Simulation summary

Formula & Space group & Functional & Volume [Å³ per atom] \\
\hline
In$_{4}$GaAs$_{3}$Sb$_{2}$ & #8 & GGA-PBEsol & 29.4 \\